| Formula | System | Theory | Remark | Result |
|---|---|---|---|---|
| amorphous In-Zn oxide (In:Zn = 1:2) | O atom (bonded to 1 In and 3 Zn at 1.95 to 2.15 Å), defect-free, quenched sample 7 | LAK on r2SCAN geometries | such values missed their lab check; a learned potential made the glass; the sign means little, as η is near 1 | ¹⁷O QCC (C_Q) 1.81 MHz |
| aqueous conversion of [Ce(C2H4O7P2)(H2O)4]⁻ (roughly pentagonal bipyramidal, doublet, ligand bound by 3 phosphoryl O, protonated at alcohol O) to [Ce(C2H5O7P2)(OH)(H2O)5]⁻ (square antiprismatic, doublet, ligand bound by 2 phosphoryl O, protonated at alcohol O and phosphoryl O) | balanced by liquid water; ligand, in any protonation state: 1-hydroxyethane-1,1-diphosphonate | PBE0-D3(BJ)/SMD//B3LYP-D4 with no outer waters | not checked against measurements | standard Gibbs free energy change at 25 °C 21.7 kJ/mol |